- Zn2SnO4 (P4122) with 25% of the Sn sites occupied by Ce (3.1×10²¹ cm⁻³), periodically doped with neutral impurities, r2SCAN cell parameters from before doping, excluding SOC: LAK on r²SCAN geometries (remark: not checked against measurements) mean energy of the Ce f level in the conduction band (above the valence band edge) 2.95 eV, bottom of the Ce f level in the conduction band (above the valence band edge) 2.70 eV, top of the Ce f level in the conduction band (above the valence band edge) 3.56 eV, filling of the Ce f level in the conduction band 0.0 %, share on Ce of the Ce f level in the conduction band 93 %